Calculations on Cl substituting for O in YAsO [Cm] (1 in 10) with r2SCAN yield a density of states within about 0.4 eV of the Fermi energy of 0.144 states/eV per atom.
With r2SCAN, we obtain for CrHf2N3(001) [#71] (t_film = 18.4 Å) a WF of 3.8 eV.